{"formula": "MFM capacitor at 0 V (ferroelectric: Pca21 Hf0.5Zr0.5O2 (001), both electrodes: Si-terminated CoSi2 (001))", "case": "12 cation planes thick, ordered alloy, fluorite-type CoSi2 strained to fit the film, abrupt single-domain model, polarization counted from cubic fluorite, at the interface that the polarization points toward", "xc": "r2SCAN+rVV10", "remark": "not checked against measurements; the electrode is strained by up to 5.1%", "area-normalised count of contacts from film zirconium to electrode silicon [per nm²]": 15.1, "minimum distance between Zr in the film and Si in the electrode [Å]": 2.82, "⟨d⟩ of Zr(film)–Si(electrode) contacts [Å]": 2.93}